Computed values

Crystal & System & Method & Remark & Reaction threshold energy from thermochemistry at 0 K [eV] \\
\hline
the gas-phase ion-pair formation e⁻ + ZnMe(NC4H8) → ZnMe⁻ + NC4H8⁺ (rearranged) + e⁻ & ligand: pyrrolidino & B2GP-PLYP-D3(BJ)//ωB97X-D3(BJ) & not checked against measurements & 7.38 \\
the gas-phase dissociative ionization e⁻ + CHFCl2 → CHCl2 + F⁺ + 2 e⁻ & - & ωB97M-V//ωB97X-D3(BJ) & - & 22.08 \\
the gas-phase dissociative ionization e⁻ + RhBr2 → RhBr⁺ + Br + 2 e⁻ & - & PBE0-D3(BJ)//ωB97X-D3(BJ) & not checked against measurements; includes a large, rough spin-orbit shift & 11.32 \\
gas-phase dissociative ionization e⁻ + Ir(CO)(CNMe) → Ir(CO) + CNMe⁺ + 2 e⁻ & CNMe: methyl isocyanide & B2GP-PLYP-D3(BJ)//ωB97X-D3(BJ) & not checked against measurements & 13.71 \\
O⁻ formation from gaseous HfOI2 by electron-induced ion-pair dissociation, leaving HfI2⁺ & - & r2SCAN-D4//ωB97X-D3(BJ) & not checked against measurements & 13.24 \\
gas-phase dissociative ionization e⁻ + SeCl(NEtMe) → Se(NEtMe) + Cl⁺ + 2 e⁻ & - & ωB97M-V//ωB97X-D3(BJ) & not checked against measurements & 15.55 \\
the gas-phase ion-pair formation e⁻ + MoO2Cl2(SMe2) → MoOCl2(SMe2)⁺ + O⁻ + e⁻ & - & PBE0-D3(BJ)//ωB97X-D3(BJ) & not checked against measurements & 11.10 \\
gas-phase dissociative ionization e⁻ + ZrF3(NMe2) → ZrF2(NMe2)⁺ + F + 2 e⁻ & - & PBE0-D3(BJ)//ωB97X-D3(BJ) & not checked against measurements & 13.17 \\
gas-phase dissociative electron attachment e⁻ + MeOH → CH2OH + H⁻ & parent molecule: methanol & CCSD(T)//ωB97X-D3(BJ) & not checked against measurements & 3.35 \\
the gas-phase dissociative ionization e⁻ + GaMe(NH3) → Ga(NH3) + CH3⁺ + 2 e⁻ & - & CCSD(T)//ωB97X-D3(BJ) & not checked against measurements & 12.45 \\
H⁻ formation from gaseous SiH2I2 by electron-induced ion-pair dissociation, leaving SiHI2⁺ & - & ωB97M-V//ωB97X-D3(BJ) & not checked against measurements & 10.28 \\
the gas-phase dissociative ionization e⁻ + AsH2I → AsH2⁺ + I + 2 e⁻ & - & r2SCAN-D4//ωB97X-D3(BJ) & not checked against measurements & 11.71 \\